Simulation summary

When a Pca2_1 HfO2 (001) slab in vacuum (6 cation layers) (polar axis ∥ c, 1×2 cell (52 Å²), OH⁻ adsorption on the (+) face and H⁺ adsorption on the (−) face, 3 each per cell) is calculated with one-shot HSE06 on r2SCAN+rVV10 orbitals and geometries (remark: this method missed its lab check; sensitive to the arrangement of H; the k-mesh can miss a band edge), the bulk-referenced IP on the positive side of the polarization is 8.21 eV and the bulk-referenced ionization potential of the negatively polarized surface is 7.48 eV.
When a free-standing (011) film of 12 cation layers cut from polar orthorhombic (Pca21) ZrO2 (polar axis c, with 1 × (F⁻ added on the positive face and O replaced by F on the negative face) per 38 Å² cell) is calculated with r2SCAN+rVV10 (remark: the same calculation in HSE06 missed its lab check; the k-mesh can miss a band edge), the bulk-referenced IP on the positive side of the polarization is 8.55 eV and the bulk-referenced ionization potential of the negatively polarized surface is 6.46 eV.
When a Pca2_1 Hf0.5Zr0.5O2 (001) slab in vacuum (4 cation layers) (polar axis [001], Hf planes alternating with Zr planes, adsorbed F⁻ (positive face) and F on O sites (negative face), each at a coverage of 1 per 26 Å²) is calculated with one-shot HSE06 on r2SCAN+rVV10 orbitals and geometries (remark: this method missed its lab check; the k-mesh can miss a band edge), the bulk-referenced IP on the positive side of the polarization is 7.68 eV and the bulk-referenced ionization potential of the negatively polarized surface is 8.69 eV.